First-principles data

## TiOCl (Pmmn)
r2SCAN+U+rVV10 results
mean Bader effective charge Q_B of Ti: 2.01 e
mean Bader effective charge Q_B of O: -1.34 e
mean Bader effective charge Q_B of Cl: -0.67 e

## monoclinic EuReN3 (C2/c, monoclinic)
r²SCAN results
mean Bader effective charge Q_B of Eu: 1.72 e
mean Bader effective charge Q_B of Re: 2.24 e
mean Bader effective charge Q_B of N: -1.32 e

## tetragonal Hf5Mn4Pd (P4/mmm, tetragonal)
r²SCAN results
Hf 5d projected DOS at the Fermi level (states/eV per Hf atom): 0.44
Mn 3d projected DOS at the Fermi level (states/eV per Mn atom): 0.57
Pd 4d projected DOS at the Fermi level (states/eV per Pd atom): 0.10

## monoclinic La4NSeS2 (P2/m, monoclinic)
r²SCAN results
Se 4p orbital occupancy per atom: 4.4
occupied Se 4p band center relative to the Fermi level: -4.35 eV
S 3p orbital occupancy per atom: 4.5
occupied S 3p band center relative to the Fermi level: -4.32 eV